Computed values

r²SCAN predicts that Si: the Si(001) surface with 1 Br, 1 Cl and 2 H added, structure 71cc8a has an energy from the start of -2.51 eV.